Calculated properties

orthorhombic Nb₂VN₃ (100) (#31), 5.8 Å thin film by PBEsol (remark: doubtful: it includes the strain energy of another functional's geometry) -> surface energy 3.24 J/m2
ZrSe3 (P21/m) by PBE (remark: doubtful: it includes the strain energy of another functional's geometry) -> formation energy per atom -1.05 eV/atom
CsCl-type MgAu by RPBE+D3 -> density of states within about 0.2 eV of the Fermi energy 0.281 states/eV per atom, average Fermi velocity 13.45 10⁵ m/s
trigonal W₂SeTe₃ (#156), V(W)[0] defect (next to 3 Se and 3 Te), 24-site supercell by rev-vdW-DF2 (remark: doubtful) -> total magnetization of the cell 0.388 μB, largest on-site spin moment 0.047 μB
α-quartz SiO2 (P3221), (0001) surface, 9.1 Å film by r2SCAN -> E_vac − E_CBM 4.26 eV [experiment: SiO2 (amorphous): electron affinity = 0.9 eV (300 K, approximate)]
orthorhombic SnGeSe₂ (#26), free-standing 2D crystal, 2-layer stack by r2SCAN+rVV10 (remark: doubtful) -> VBM depth below vacuum 4.99 eV
CdZnTe2 (R3m), Ag substituting for Zn, 1 in 7 by PBE -> lattice parameter a 4.525 Å, unit cell dimension c 22.30 Å, mean dopant-site bond length (CN = 4) 2.805 Å, relative variation of the volume per atom 0.293 %
BiSbTa₂Se₈, free-standing 2D crystal by PET-MAD-S 1.6 (machine-learned potential) -> formation energy per atom -0.45 eV/atom
Li2NbBiO6 (R-3), (11-20) surface, 7.9 Å film by PBE -> VBM depth below vacuum 7.03 eV
hexagonal close-packed lutecium (101̄0), 18.2 Å thin film by SevenNet-l3i5 (machine-learned potential) -> surface energy 0.72 J/m2
omega-Zr (P6/mmm), (0001) surface, 11.4 Å film by PBEsol+SOC -> density of states within about 0.2 eV of the Fermi energy 1.257 states/eV per atom
Zr4CN3 (R-3m), Hf substituting for Zr (next to 3 C and 3 N), 1 in 16 by PBE -> substitution energy E_sub -0.07 eV
dhcp Al (P63/mmc), B substituting for Al (site 2 of 2), 1 in 36 by PET-OMat-S (machine-learned potential) -> substitution energy E_sub 1.77 eV
monoclinic Bi₂Sb₂Se₃Te₃ (#6), free-standing 2D crystal, 1 layer thick by PBE+D3(BJ) -> computed band gap Eg 0.80 eV
ScHO2 (Cmc21), sheet, 1 layer by optB88-vdW -> E_vac − E_CBM 0.96 eV
hexagonal TaNb₂N₃ (#187), Bi(Nb) defect, 1-in-8 doping, with +1.5% equibiaxial strain parallel to (0001) by r2SCAN (remark: doubtful: it includes the strain energy of another functional's geometry) -> substitution energy E_sub 6.93 eV